Compound, Space group, Theory, Remark, E_form [eV/atom]
InLi3O2, #64, SevenNet-0 (machine-learned potential), doubtful: it relaxed to a cell whose proportions differ from the given one's by over 8%, -1.31
HfZr2TiS8, P3m1, rev-vdW-DF2, -, -1.64